Simulation summary

crystal & space group & functional & avg. 1NN shell distance (Ti site) [Å] \\
\hline
monoclinic Ti$_4$Ga$_2$S & C2/m & r2SCAN & 2.349 \\
monoclinic Ti$_4$Te$_5$S$_3$ & Cm & r2SCAN+D3(BJ) & 2.602 \\
monoclinic Ti$_5$TeS$_3$ & Cm & r2SCAN & 2.656 \\
KTi2NbO6 & C2/m & r2SCAN & 2.277 \\